Calculated properties

Calculations on Zr2FeNi9 (P4/mmm, tetragonal) with SOGGA (remark: doubtful: it includes the strain energy of another functional's geometry) yield a formation energy per atom of -0.3 eV per atom.